Calculated properties

r²SCAN+rVV10 run on ferroelectric Pca2_1 ZrO₂(001) film sandwiched between W(110) electrodes under short-circuit conditions, 8 cation planes thick, bcc W strained to fit the film, abrupt single-domain model, polarization counted from cubic fluorite, with 1/2 O removed and 1/2 F added for each outermost cation at its top interface, polarized toward the top interface, planes counted from the interface that the polarization points away from (remark: not checked against measurements) finished: layer-resolved density of states at E_F for cation layer 7 = 0.0089 per eV per cation, layer-resolved density of states at E_F for cation layer 8 = 0.20 per eV per cation
r²SCAN+rVV10 run on a shorted capacitor of polar (Pca21) ZrO2 (001) between Ti-ended TiN(111) electrodes, 8 cation planes thick, rock-salt TiN strained to fit the film, abrupt single-domain model, polarization counted from cubic fluorite, with 1/2 O removed and 1/2 F added for each outermost cation at its top interface, polarized away from the top interface, planes counted from the interface that the polarization points away from (remark: not checked against measurements) finished: layer-resolved density of states at E_F for cation layer 7 = 0.11 per eV per cation, layer-resolved density of states at E_F for cation layer 8 = 0.36 per eV per cation
r²SCAN+rVV10 run on ferroelectric Pca2_1 Hf₀.₅Zr₀.₅O₂(001) film sandwiched between W(110) electrodes under short-circuit conditions, 8 cation planes thick, ordered alloy, bcc W strained to fit the film, single domain, polarization counted from cubic fluorite, with Ga in place of all the outermost cations and 1/2 O removed for each outermost cation at its top interface, polarized toward the top interface, planes counted from the interface that the polarization points away from (remark: not checked against measurements; an interface reacted) finished: layer-resolved density of states at E_F for cation layer 7 = 0.0086 per eV per cation, layer-resolved density of states at E_F for cation layer 8 = 0.071 per eV per cation